At the CCSD(T) with measured sublimation enthalpies level, the reaction RuCp2(g) + 2 HCHO(g) → Ru(s) + 5 C2H2(g) + 2 CO(g) + 2 H2(g) shows a ΔH_298K for the reaction of 9.56 eV. According to ωB97M(2) with measured sublimation enthalpies, Mo(PF<sub>3</sub>)<sub>6</sub> (g) + 6 H<sub>2</sub>O<sub>2</sub> (g) = Mo (s) + 6 POF<sub>3</sub> (g) + 6 H<sub>2</sub>O (g) (remark: the same calculation in ωB97M-V missed its lab check) has a ΔH_298K for the reaction of -21.61 eV.